Calculated properties

| Formula | Case | Method | Ge-O distance at the transition state (a bond that the reaction forms) [Å] | Ge-H distance at the transition state (a bond that the reaction forms) [Å] | O-H distance at the transition state (a bond that the reaction breaks) [Å] | Ge-Ge distance at the transition state (a bond that the reaction breaks) [Å] |
|---|---|---|---|---|---|---|
| dimerized Ge(100)-(2×1) with one terminal Ge-H bond per dimer atom | etch step (*Ge)2(*GeH)GeCl + H2O(g) → (*Ge)2GeCl(OH) + *GeH2 (H2O breaking the Ge-Ge dimer bond), periodic slab with a lateral area of 1.28 nm² | r2SCAN+rVV10 | 2.08 | 2.23 | 1.01 | 3.28 |